[PBEsol] antifluorite magnesium germanide (remark: doubtful: the gap is so narrow that the bands may be crossed or inverted): calculated bandgap energy = 0.07 eV [measured: band gap 0.55 eV (cubic)]